Calculated properties

Within DFT-r2SCAN, the MgVMo$_3$N$_6$ (11$\bar{2}$2) surface (#188) is found to have a specific surface energy of 2.28 J/m2.
The (001) surface of Sc2Sn3Sb2S12 (C2/m) was studied in r2SCAN+rVV10, where its specific surface energy equals 0.10 J/m2.
The (100) surface of Cu4PdO5 (C2/c) was studied in DFT-r2SCAN, where its specific surface energy equals 1.17 J/m2.
Within DFT-r2SCAN, the MnCoSi$_2$ (001) surface (#4) is found to have a specific surface energy of 1.98 J/m2.